Computed values

Crystal	Case	Functional	Remark	Reaction threshold energy from thermochemistry at 0 K [eV]
gas-phase dissociative ionization e⁻ + S(OH)(OEt) → S(OH) + OEt⁺ (rearranged) + 2 e⁻	-	B2GP-PLYP-D3(BJ)//ωB97X-D3(BJ)	not checked against measurements	8.97
gas-phase dissociative electron attachment e⁻ + HfCpBr3 → HfBr3⁻ + Cp	-	r2SCAN-D4//ωB97X-D3(BJ)	not checked against measurements	3.12
the gas-phase dissociative ionization e⁻ + BClI2 → BClI + I⁺ + 2 e⁻	-	ωB97M-V//ωB97X-D3(BJ)	not checked against measurements	13.69
gas-phase electron–SF₃Cl collision process yielding the SF₃⁺ fragment ion, a neutral Cl atom and 2 free electrons	-	r2SCAN-D4//ωB97X-D3(BJ)	not checked against measurements	10.88
gas-phase dissociative attachment (e + C(OH) → OH + C⁻)	-	ωB97M-V//ωB97X-D3(BJ)	not checked against measurements	4.26
gas-phase ion-pair formation e⁻ + AlH2(tBu) → AlH(tBu)⁺ + H⁻ + e⁻	-	r2SCAN-D4//ωB97X-D3(BJ)	not checked against measurements	9.24
the gas-phase dissociative electron attachment e⁻ + NH2F → NHF + H⁻	-	B2GP-PLYP-D3(BJ)//ωB97X-D3(BJ)	not checked against measurements	3.22
gas-phase dissociative ionization e⁻ + GeH2(tBu) → GeH2⁺ (as loosely held pieces) + tBu + 2 e⁻	-	PBE0-D3(BJ)//ωB97X-D3(BJ)	not checked against measurements	10.59
the gas-phase dissociative ionization e⁻ + NbI3 → NbI2⁺ + I + 2 e⁻	-	r2SCAN-D4//ωB97X-D3(BJ)	not checked against measurements; includes a large, rough spin-orbit shift	10.57
electron ionization of gaseous SiH₂(NH₂)₂ with neutral loss of SiH₂(NH₂) to leave NH₂⁺ and 2 free electrons	-	r2SCAN-D4//ωB97X-D3(BJ)	not checked against measurements	15.33
gas-phase negative ion formation via e⁻ + TaCl(OH) → Ta(OH)⁻ + Cl	-	r2SCAN-D4//ωB97X-D3(BJ)	not checked against measurements; a ground state's spin is unsure	4.86
gas-phase electron–InH₂(NH₂) collision process yielding the InH(NH₂)⁺ fragment ion, a neutral H atom and 2 free electrons	-	CCSD(T)//ωB97X-D3(BJ)	not checked against measurements; a structure keeps a stray imaginary mode	9.72
electron ionization of gaseous AlH(NCO) with neutral loss of AlH to leave NCO⁺ and 2 free electrons	-	ωB97M-V//ωB97X-D3(BJ)	not checked against measurements	15.31
formation of the SiClI₂⁺/Cl⁻ ion pair in electron collisions with free SiCl₂I₂ molecules	-	CCSD(T)//ωB97X-D3(BJ)	not checked against measurements	8.24
gas-phase dissociative electron attachment e⁻ + Si(O)MeCl → SiMeCl⁻ + O	-	r2SCAN-D4//ωB97X-D3(BJ)	not checked against measurements	5.28
electron ionization of gaseous SbCl₂(NCO) with neutral loss of SbCl₂ to leave NCO⁺ and 2 free electrons	-	CCSD(T)//ωB97X-D3(BJ)	not checked against measurements	15.09
electron ionization of gaseous W(C₂H₄)(CO)₅ with neutral loss of W(CO)₅ to leave C₂H₄⁺ and 2 free electrons	-	PBE0-D3(BJ)//ωB97X-D3(BJ)	not checked against measurements	11.67
gas-phase negative ion formation via e⁻ + GeBr₂I₂ → GeBrI₂⁻ + Br	-	CCSD(T)//ωB97X-D3(BJ)	not checked against measurements	-0.83
gas-phase dissociative electron attachment e⁻ + Ge(O)Me2 → GeMe2 + O⁻	-	r2SCAN-D4//ωB97X-D3(BJ)	not checked against measurements; a structure keeps a stray imaginary mode	3.44
the gas-phase dissociative electron attachment e⁻ + TeO2(OH) → TeO2 + OH⁻	-	B2GP-PLYP-D3(BJ)//ωB97X-D3(BJ)	not checked against measurements	-0.46
gas-phase dissociative ionization e⁻ + Hf(OMe)4(NHMe2) → Hf(OMe)4 + HNMe2⁺ + 2 e⁻	-	B2GP-PLYP-D3(BJ)//ωB97X-D3(BJ)	not checked against measurements	8.99
gas-phase dissociative ionization e⁻ + GeCl3(SMe) → GeCl3⁺ + SMe + 2 e⁻	-	r2SCAN-D4//ωB97X-D3(BJ)	not checked against measurements	11.47
GeH₂⁻ formation by DEA to GeH₂(py) with loss of pyridine in the gas phase	py: pyridine	PBE0-D3(BJ)//ωB97X-D3(BJ)	not checked against measurements	-0.04
dissociative ionization of gaseous GaH₂(AsH₃) to GaH₂⁺ + AsH₃ + 2e⁻ by electron impact	-	CCSD(T)//ωB97X-D3(BJ)	not checked against measurements	7.34
gas-phase negative ion formation via e⁻ + PHF₂ → PHF⁻ + F	-	B2GP-PLYP-D3(BJ)//ωB97X-D3(BJ)	not checked against measurements	4.20
gas-phase negative ion formation via e⁻ + V(O)H₃ → VH₃ + O⁻	-	B2GP-PLYP-D3(BJ)//ωB97X-D3(BJ)	not checked against measurements	5.45
gas-phase dissociative electron attachment e⁻ + PH2(OtBu) → PH(OtBu)⁻ + H	-	PBE0-D3(BJ)//ωB97X-D3(BJ)	not checked against measurements	2.38
gas-phase dissociative ionization e⁻ + AlMeEt → AlMe⁺ + C2H5 + 2 e⁻	-	PBE0-D3(BJ)//ωB97X-D3(BJ)	not checked against measurements	9.36
the gas-phase dissociative electron attachment e⁻ + SiMe2(NEtMe) → SiMe2⁻ + NEtMe	-	r2SCAN-D4//ωB97X-D3(BJ)	not checked against measurements	2.29
gas-phase dissociative ionization e⁻ + SnMe3Cl → SnMe3 + Cl⁺ + 2 e⁻	-	CCSD(T)//ωB97X-D3(BJ)	not checked against measurements	17.17
dissociative electron attachment to gas-phase OAc producing CO₂⁻ and CH₃	parent molecule: the neutral radical of the acetato ligand	PBE0-D3(BJ)//ωB97X-D3(BJ)	not checked against measurements	0.02
the gas-phase ion-pair formation e⁻ + IrI → Ir⁺ + I⁻ + e⁻	-	B2GP-PLYP-D3(BJ)//ωB97X-D3(BJ)	not checked against measurements; a ground state's spin is unsure	8.51